First-principles data

According to DFT (r2SCAN), the (100) surface plane of PtGe2 (platinum digermanide) (space group Pnnm, no. 58) has a WF of 4.65 eV.

According to PBEsol, Si: the Si(001) surface with 1 Ge, 1 P and 3 H added, structure 993d68 has a total energy change from the initial state of -0.47 eV.